Computed values

compound; symmetry; system; theory; remark; result
zinc blende GaAs; F-43m, cubic; tantalum interstitial defect, charge +2, spin 3/2, about Td symmetry, nucleus: Ga with 4 As at 2.37 to 2.54 Å and 1 Ta at 2.68 Å, 2.68 Å from the atom with the most spin, mean of 4 alike; r2SCAN on HSE06 geometries; -; net spin on the atom (in its Voronoi cell) 0.053 electrons
wurtzite GaN; -; aluminum–zinc complex (Al_Ga–Zn_Ga), net spin 1 μB at charge 0 and 0 μB at charge -1; DFT-HSE06; such energies were too low in their lab check; "vertical emission energy if radiative (electron capture at charge 0) 2.30 eV; vertical photoionization energy (hole release from charge 0) 0.91 eV"
antipolar ZrO2 (orthorhombic, Pbca, No. 61) with site occupancies of 6.25% Nb (cation) and 3.12% N (anion); -; stress-free, one quasi-random Zr30Nb2O62N2 cell; DFT-r2SCAN; not checked against measurements; energy relative to the polar Pca21 phase -5.6 meV per formula unit
dissociation of adsorbed H2 into 2 adsorbed H on Ni/Si-terminated NiSi(111) precovered with Cl at 6.9 atoms/nm²; -; 1.16 nm² cell; RPBE//rev-vdW-DF2; DFT didn't follow the whole path; "activation barrier from the adsorbed reactant 0.80 eV; energy of the transition state relative to the gas-phase reactant 0.82 eV"
an O vacancy with 2 N in place of 2 O beside it near the interface of amorphous HfO2 on amorphous SiO2; -; 0.3 Å into the amorphous HfO2 from interface 1; DFT-HSE06; "one site in one model; this method missed its lab check"; isotropic Si-29 hyperfine coupling of the atom with the most spin (charge state -1) -422.2 MHz
zinc blende InP; F-43m, cubic; carbon–carbon complex (C_P–C_P), charge +2, Cs symmetry, local vibrational mode: the 5th highest of 5, in a phonon gap; DFT-r2SCAN; its lab check passed, but had no case like this; "harmonic wavenumber 190 cm-1; harmonic wavenumber (¹³C in place of ¹²C at both of the defect's C) 187 cm-1"
cubic HfN; Fm-3m, cubic; random distribution of Cu on the Hf sublattice, 2.9 per 100 lattice sites, or 6% of the Hf sites, atoms at rest, averaged over directions; LDA + Kubo-Greenwood on PBEsol geometries; over 15% unsure, as the sampled cells differ; "residual resistivity 14.6 μΩ cm; residual resistivity per defect concentration 5.1 μΩ cm per % of sites"
uncovered Al(111) surface; -; "reaction WCl4* → WCl3* + Cl* (further dissociation; following WCl5 → WCl4* + Cl*; the grafted W is bonded to four Al of the surface), 1.10 nm² cell"; r2SCAN+rVV10; the saddle may be that of another motion; "W-Cl distance at the transition state (a bond that the reaction breaks) 4.28 Å; lower bound on the transition state's imaginary frequency 60 cm-1"